When Ni6GaTe2 (I4mm) is calculated with r2SCAN, the ε″ (interband, 0.5 eV) is 97, the ε″ (interband, 0.75 eV) is 49, the ε″ (interband, 1 eV) is 55, the ε″ (interband, 1.25 eV) is 36, the ε″ (interband, 1.5 eV) is 30 and the ε″ (interband, 2 eV) is 18.